Computed values

Σ5 (310)[001] symmetric tilt grain boundary in fcc Ag, pulled along its normal at 0 K with the lateral lattice held, 40-site bicrystal 4.1 Å across at its narrowest with boundaries 13 Å apart, 450 eV cutoff, strain counted from the clean bicrystal's length | r²SCAN | distance between the Ag-Ag neighbours that the load stretches most (at the highest stress): 4.70 Å | radius of the largest void, to the nearest nucleus (at the highest stress): 2.5 Å | largest lateral slip between neighbouring atoms (at the highest stress): 0.2 Å